DFT results

a Si vacancy near the interface of SiO2 on the polar faces of 4H-SiC, 6.4 Å into the 4H-SiC from interface 2, the C face, (000-1), of 4H-SiC against SiO2, at a site bonded to 4 C; DFT-HSE06 (remark: one site in one model; the defect moves or rebonds away from this site; this method missed its lab check); isotropic C-13 hyperfine coupling of the atom with the most spin (charge state +1): 119.5 MHz
pristine Ru(0001), reaction [C6H17NSi2]H* + Ru(EtCp)2 → [C6H17NSi2]Ru(EtCp)* + EtCpH (Ru(EtCp)2 = bis(ethylcyclopentadienyl)ruthenium) at a full inhibitor layer of hexamethyldisilazane (bound by SiMe3(NHSiMe3) → Si2C6H18N* + ½ H2; 1.9 per nm²), simulation cell cross-section 1.57 nm²; r2SCAN+rVV10 (remark: not checked against measurements); transition-state energy (relative to the separated reactants): 2.28 eV; activation barrier (from the adsorbed state): 3.00 eV; reaction energy (from the separated reactants to the adsorbed products): 1.58 eV; reaction energy (from the separated reactants to the separated products): 2.61 eV